Hf10RuSb5 (I422) was studied in r²SCAN, where its shortest Hf–Hf bond length equals 2.79 angstrom, its NN Ru–Sb separation equals 2.79 angstrom, its NN Hf–Ru separation equals 2.86 angstrom and its NN Hf–Sb separation equals 2.89 angstrom.

Within r²SCAN, RuLaGe2Si (I4mm) is found to have a real relative permittivity (n² − k²) at 633 nm of -0.25 and an imaginary relative permittivity (2nk) at 633 nm of 26.

Within r2SCAN+rVV10 shifted to the HSE06 gap, SnFr2As2S6 (P-3m1) is found to have a n_∞ of 2.38, an electronic part of the relative permittivity (ε_el) of 5.69, a refractive index at 589 nm of 2.81, a Δn(λ → ∞) of 0.297, a 589 nm birefringence of 0.734 and a direct absorption onset at α = 1 μm⁻¹ of 2.02 eV.

NaAg2HF4 (Fmm2) was studied in r²SCAN, where its electron density-of-states effective mass equals 0.55 m_0, its effective density of states at the conduction band edge at 300 K equals 1e+19 cm^-3, its hole mass equals 2.3 m_0, its m_dh* equals 4.2 m_0, its hole effective density of states (Nv) at 300 K equals 2.1e+20 cm^-3 and its energy spacing of the two uppermost valence bands equals 0.22 eV.